First-principles data

Within HSE06, the Mg-Be pair (MgSi–BeSi) in 4H-SiC (ground-state configuration in each charge state) (remark: the spin is unsure; not checked against measurements) is found to have a relaxation volume of the defect with charge -1, electron chemical potential at the VBM of 5.6 Å^3, a relaxation volume (charge state -1, electron reservoir at the CBM) of 5.2 Å^3, a linear strain dependence of the formation energy under in-plane biaxial tension on (001), defect charge -1, Fermi level pinned at the valence band edge of -23 meV/%, a rate of change of the formation energy with uniaxial-stress tensile strain along [100], q = -1, Fermi energy at the valence band edge, lowest value over orientations of -72 meV/% and a max ∂E_form/∂ε for [100] uniaxial stress, tension positive, maximum taken over orientations, charge state q = -1, εF = VBM of 74 meV/%. Within HSE06, the Te-As pair (TeSi–AsSi) in diamond cubic Si (ground-state configuration in each charge state) is found to have a relaxation volume of the defect with charge +1, electron chemical potential at the VBM of 15.0 Å^3, a relaxation volume (charge state +1, electron reservoir at the CBM) of 12.2 Å^3, a linear strain dependence of the formation energy under in-plane biaxial tension on (001), defect charge +1, Fermi level pinned at the valence band edge of -115 meV/%, a rate of change of the formation energy with uniaxial-stress tensile strain along [110], q = +1, Fermi energy at the valence band edge, lowest value over orientations of -80 meV/% and a max ∂E_form/∂ε for [110] uniaxial stress, tension positive, maximum taken over orientations, charge state q = +1, εF = VBM of -28 meV/%. The C-C pair (CN–CN) in sinoite (Si2N2O) (ground-state configuration in each charge state) was studied in r²SCAN (remark: not checked against measurements), where its relaxation volume of the defect with charge -1, electron chemical potential at the VBM equals 12.6 Å^3 and its relaxation volume (charge state -1, electron reservoir at the CBM) equals 2.0 Å^3. Cl interstitial migration in cubic HfC in No. 225 (kick-out configuration with Cl in place of C at the energy minimum, taken at the highest saddle for 3D migration, with 4 C and 3 Hf around Cl) was studied in r²SCAN (remark: rough, from a coarse k-mesh), where its relaxation volume ΔV_rel equals 22.2 Å^3. K at an interstitial site (K_i) in rutile GeO2 in No. 136 (most stable configuration on the diffusion path) was studied in PBEsol (remark: not checked against measurements), where its relaxation volume of the defect with charge +1, electron chemical potential at the VBM equals 25.8 Å^3 and its relaxation volume (charge state +1, electron reservoir at the CBM) equals 34.1 Å^3. Within DD-r2SCAN, Mg on Hf's site next to Zr on Hf's site in HfO2 in Pca21 (in its lowest form at each charge) (remark: not checked against measurements) is found to have a relaxation volume of the defect with charge -2, electron chemical potential at the VBM of 3.0 Å^3, a relaxation volume (charge state -2, electron reservoir at the CBM) of -0.6 Å^3, a linear strain dependence of the formation energy under in-plane biaxial tension on (001), defect charge -2, Fermi level pinned at the valence band edge of -35 meV/% and a rate of change of formation energy with axial tensile strain, stress applied along [100] only, charge -2, electron chemical potential at the valence band maximum of 26 meV/%. Within DD-r2SCAN, Y on Zr's site next to Y on Zr's site in monoclinic ZrO2 in P21/c (in its lowest form at each charge) (remark: the pair may not be bound; not checked against measurements) is found to have a relaxation volume of the defect with charge -2, electron chemical potential at the VBM of 15.1 Å^3, a relaxation volume (charge state -2, electron reservoir at the CBM) of 14.5 Å^3, a linear strain dependence of the formation energy under in-plane biaxial tension on (001), defect charge -2, Fermi level pinned at the valence band edge of -294 meV/% and a rate of change of formation energy with axial tensile strain, stress applied along [100] only, charge -2, electron chemical potential at the valence band maximum of -152 meV/%. Within DD-r2SCAN, a Fe substitutional (FeGe) in α-Ge (ground-state configuration in each charge state) (remark: the spin is unsure) is found to have a relaxation volume of the defect with charge -1, electron chemical potential at the VBM of 1.4 Å^3, a relaxation volume (charge state -1, electron reservoir at the CBM) of -6.4 Å^3, a linear strain dependence of the formation energy under in-plane biaxial tension on (001), defect charge -1, Fermi level pinned at the valence band edge of -8 meV/% and a rate of change of formation energy with axial tensile strain, stress applied along [110] only, charge -1, electron chemical potential at the valence band maximum of -4 meV/%. The C-C pair (CN–CB) in c-BN (ground-state configuration in each charge state) was studied in HSE06 (remark: not checked against measurements), where its relaxation volume of the defect with charge +1, electron chemical potential at the VBM equals 0.6 Å^3, its relaxation volume (charge state +1, electron reservoir at the CBM) equals 1.2 Å^3, its lowest (most negative or least positive) strain derivative of the formation energy among defect orientations, (001) biaxial tension, charge state +1, Fermi level at the valence band maximum equals -59 meV/%, its maximum dE_f/dε over defect orientations for biaxial tensile strain in the (001) plane, q = +1, EF at the VBM equals -8 meV/%, its rate of change of the formation energy with uniaxial-stress tensile strain along [110], q = +1, Fermi energy at the valence band edge, lowest value over orientations equals -31 meV/% and its max ∂E_form/∂ε for [110] uniaxial stress, tension positive, maximum taken over orientations, charge state q = +1, εF = VBM equals 10 meV/%. C on O's site next to Ti on In's site in bixbyite In2O3 in Ia-3 (in its lowest form at each charge) was studied in HSE06 (remark: not checked against measurements), where its relaxation volume of the defect with charge +2, electron chemical potential at the VBM equals 0.4 Å^3 and its relaxation volume (charge state +2, electron reservoir at the CBM) equals 12.3 Å^3. P migration by the interstitial mechanism in Ru2Al3 in I4/mmm (at the highest saddle for diffusion in three dimensions, P next to 2 Al and 4 Ru, host Al displaced off the lattice sites) was studied in r²SCAN (remark: rough, from a coarse k-mesh), where its relaxation volume ΔV_rel equals 23.1 Å^3. Within r²SCAN, the vacancy-Li pair (VBe–LiBe) in bromellite (BeO) (ground-state configuration in each charge state) (remark: not checked against measurements) is found to have a V_rel (q = 0) of 6.7 Å^3, a slope of the defect formation energy versus biaxial strain in the (001) plane (tensile positive) for charge state 0 of -167 meV/%, a strain sensitivity of the defect formation energy under [100] uniaxial tensile stress, signed minimum over orientations (q = 0) of -64 meV/% and a highest slope of formation energy vs. tensile strain among defect orientations, uniaxial stress along [100], charge 0 of -61 meV/%. Within DD-r2SCAN, a Te monovacancy (VTe) in sphalerite ZnTe (ground-state configuration in each charge state) (remark: not checked against measurements) is found to have a relaxation volume of the defect with charge +2, electron chemical potential at the VBM of 30.3 Å^3, a relaxation volume (charge state +2, electron reservoir at the CBM) of 64.1 Å^3, a linear strain dependence of the formation energy under in-plane biaxial tension on (001), defect charge +2, Fermi level pinned at the valence band edge of -88 meV/% and a rate of change of formation energy with axial tensile strain, stress applied along [110] only, charge +2, electron chemical potential at the valence band maximum of -43 meV/%. Within r²SCAN, P interstitial migration in tetragonal IrO2 in No. 136 (highest saddle point along the three-dimensional migration path, P with 3 O in its first coordination shell) (remark: rough, from a coarse k-mesh) is found to have a relaxation volume ΔV_rel of 17.9 Å^3. Within HSE06, the Si-La pair (SiHf–LaZr) in HfZrO4 in No. 7 (ordered alloy, lowest-energy configuration for each charge state) (remark: not checked against measurements) is found to have a relaxation volume of the defect with charge -1, electron chemical potential at the VBM of 15.4 Å^3, a relaxation volume (charge state -1, electron reservoir at the CBM) of 13.7 Å^3, a linear strain dependence of the formation energy under in-plane biaxial tension on (001), defect charge -1, Fermi level pinned at the valence band edge of -320 meV/% and a rate of change of formation energy with axial tensile strain, stress applied along [100] only, charge -1, electron chemical potential at the valence band maximum of -109 meV/%. Within PBEsol, Ag at an interstitial site (Ag_i) in zinc blende GaAs in No. 216 (most stable configuration on the diffusion path) (remark: a rival form or path lies close; the same calculation in r2SCAN missed its lab check) is found to have a relaxation volume of the defect with charge +1, electron chemical potential at the VBM of 17.5 Å^3 and a relaxation volume (charge state +1, electron reservoir at the CBM) of 34.6 Å^3. Within r²SCAN, the vacancy-F pair (VO–FO) in rock salt MgO (most stable configuration on the diffusion path) (remark: the pair may not be bound; an unsure charge correction; not checked against measurements) is found to have a relaxation volume of the defect with charge +3, electron chemical potential at the VBM of 10.6 Å^3 and a relaxation volume (charge state +3, electron reservoir at the CBM) of 40.0 Å^3. N interstitial migration in hexagonal HfB2 in No. 191 (highest saddle point along the three-dimensional migration path, N adjacent to 2 B and 3 Hf) was studied in r²SCAN (remark: rough, from a coarse k-mesh), where its relaxation volume ΔV_rel equals 10.7 Å^3. A Ni substitutional on Si (NiSi) in zinc blende SiGe in No. 216 (ordered alloy, lowest-energy configuration for each charge state) was studied in HSE06 (remark: the same atoms are lower as another defect; the spin is unsure; not checked against measurements), where its V_rel (q = 0) equals -3.8 Å^3, its lowest (most negative or least positive) strain derivative of the formation energy among defect orientations, (001) biaxial tension, q = 0 equals -48 meV/%, its largest (most positive or least negative) strain derivative of the formation energy among defect orientations, (001) biaxial tension, q = 0 equals 63 meV/%, its strain sensitivity of the defect formation energy under [110] uniaxial tensile stress, signed minimum over orientations (q = 0) equals -23 meV/% and its highest slope of formation energy vs. tensile strain among defect orientations, uniaxial stress along [110], charge 0 equals 30 meV/%. Within DD-r2SCAN, the P-Mg pair (PSi–MgSi) in alpha-quartz SiO2 in No. 154 (ground-state configuration in each charge state) (remark: not checked against measurements) is found to have a V_rel (q = 0) of 9.4 Å^3. Within RPBE, a Rh substitutional on Ta (RhTa) in rock salt TaC in No. 225 (remark: not checked against measurements) is found to have a relaxation volume ΔV_rel of -0.6 Å^3, a formation energy sensitivity to equibiaxial tensile strain in the (001) plane, ∂E_form/∂ε of 19 meV/% and a strain derivative of the defect formation energy under uniaxial tension along [100] of 8 meV/%. Within r²SCAN, Mn at an interstitial site (Mn_i) in rutile SnO2 (most stable configuration on the diffusion path) (remark: not checked against measurements) is found to have a relaxation volume of the defect with charge +2, electron chemical potential at the VBM of 12.5 Å^3 and a relaxation volume (charge state +2, electron reservoir at the CBM) of 29.6 Å^3. He at an interstitial site (He_i) in cubic Y2O3 (most stable configuration on the diffusion path) was studied in HSE06 (remark: not checked against measurements), where its V_rel (q = 0) equals 2.1 Å^3. Ar interstitial migration in cubic Ir in No. 225 (Ar adjacent to 4 Ir at the highest saddle of the three-dimensional diffusion path, with host Ir shifted out of lattice positions) was studied in r²SCAN (remark: rough, from a coarse k-mesh), where its relaxation volume ΔV_rel equals 29.1 Å^3. Within PBEsol, the vacancy-Mn pair (VNi–MnNi) in fcc Ni (most stable configuration on the diffusion path) (remark: a rival form or path lies close; the same calculation in RPBE missed its lab check) is found to have a relaxation volume ΔV_rel of -2.0 Å^3. Be on Al's site next to Si on Al's site in wurtzite AlN in P63mc (in its lowest form at each charge) was studied in r²SCAN (remark: not checked against measurements), where its relaxation volume of the defect with charge +1, electron chemical potential at the VBM equals -5.0 Å^3, its relaxation volume (charge state +1, electron reservoir at the CBM) equals 1.8 Å^3, its linear strain dependence of the formation energy under in-plane biaxial tension on (001), defect charge +1, Fermi level pinned at the valence band edge equals 235 meV/% and its rate of change of formation energy with axial tensile strain, stress applied along [100] only, charge +1, electron chemical potential at the valence band maximum equals 84 meV/%. Ru on Ga's site in zinc-blende GaP in F-43m (in its lowest form at each charge) was studied in r²SCAN (remark: not checked against measurements), where its relaxation volume of the defect with charge +1, electron chemical potential at the VBM equals -3.1 Å^3, its relaxation volume (charge state +1, electron reservoir at the CBM) equals -6.1 Å^3, its linear strain dependence of the formation energy under in-plane biaxial tension on (001), defect charge +1, Fermi level pinned at the valence band edge equals 19 meV/% and its rate of change of formation energy with axial tensile strain, stress applied along [110] only, charge +1, electron chemical potential at the valence band maximum equals 9 meV/%. Within DD-r2SCAN, Ca on Ga's site next to Fe on Ga's site in wurtzite GaN in P63mc (in its lowest form at each charge) (remark: not checked against measurements) is found to have a V_rel (q = 0) of 10.9 Å^3, a slope of the defect formation energy versus biaxial strain in the (001) plane (tensile positive) for charge state 0 of -271 meV/%, a strain sensitivity of the defect formation energy under [100] uniaxial tensile stress, signed minimum over orientations (q = 0) of -91 meV/% and a highest slope of formation energy vs. tensile strain among defect orientations, uniaxial stress along [100], charge 0 of -91 meV/%. C migration by the interstitial mechanism in Ti2AlN in P63/mmc (at rest C takes a site of N and pushes that atom out, at the highest saddle for diffusion in three dimensions, C next to 1 N) was studied in r²SCAN (remark: rough, from a coarse k-mesh), where its relaxation volume ΔV_rel equals 11.2 Å^3. Zn on B's site in cubic BAs in F-43m (in its lowest form at each charge) was studied in HSE06 (remark: not checked against measurements), where its relaxation volume of the defect with charge -1, electron chemical potential at the VBM equals 14.5 Å^3, its relaxation volume (charge state -1, electron reservoir at the CBM) equals 15.6 Å^3, its linear strain dependence of the formation energy under in-plane biaxial tension on (001), defect charge -1, Fermi level pinned at the valence band edge equals -201 meV/% and its rate of change of formation energy with axial tensile strain, stress applied along [110] only, charge -1, electron chemical potential at the valence band maximum equals -99 meV/%. Mg at an interstitial site (Mg_i) in zinc blende ZnS (most stable configuration on the diffusion path) was studied in r²SCAN (remark: a rival form or path lies close; not checked against measurements), where its relaxation volume of the defect with charge +2, electron chemical potential at the VBM equals 26.4 Å^3 and its relaxation volume (charge state +2, electron reservoir at the CBM) equals 45.2 Å^3. Within r²SCAN, the Zn-Ag pair (Zn_i–Ag_Zn) in wurtzite ZnO in No. 186 (ground-state configuration in each charge state) (remark: not checked against measurements) is found to have a relaxation volume of the defect with charge +1, electron chemical potential at the VBM of 19.0 Å^3, a relaxation volume (charge state +1, electron reservoir at the CBM) of 20.6 Å^3, a linear strain dependence of the formation energy under in-plane biaxial tension on (001), defect charge +1, Fermi level pinned at the valence band edge of -151 meV/%, a rate of change of the formation energy with uniaxial-stress tensile strain along [100], q = +1, Fermi energy at the valence band edge, lowest value over orientations of -42 meV/% and a max ∂E_form/∂ε for [100] uniaxial stress, tension positive, maximum taken over orientations, charge state q = +1, εF = VBM of -36 meV/%.